DFT results

At the MACE-MPA-0 (machine-learned potential) level, Ta2Nb4C3N3 in P3m1 shows an enthalpy of formation of -0.8 eV atom⁻¹.
At the SCAN level, indium gold antimonide (In2AuSb3) in P-3m1 (remark: doubtful: it includes the strain energy of another functional's geometry) shows an enthalpy of formation of -0.1 eV atom⁻¹.
At the SevenNet-l3i5 (machine-learned potential) level, aluminum gallium oxide (AlGa3O6) in R3 shows an enthalpy of formation of -2.1 eV atom⁻¹.
At the PBE level, Cd2SSe in P3m1 shows an enthalpy of formation of -0.6 eV atom⁻¹.
According to PBE, YAl2Si2 in P-3m1 has an enthalpy of formation of -0.4 eV atom⁻¹.
According to r2SCAN, magnesium titanium indium carbide (MgTiInC) in P-6m2 has an enthalpy of formation of -0.4 eV atom⁻¹.
At the PBE level, Zr4SSe5Te2 in Pm (remark: doubtful: it includes the strain energy of another functional's geometry) shows an enthalpy of formation of -1.1 eV atom⁻¹.
At the r2SCAN+rVV10 level, Ta2CSi in R-3m (remark: doubtful: it includes the strain energy of another functional's geometry) shows an enthalpy of formation of -0.4 eV atom⁻¹.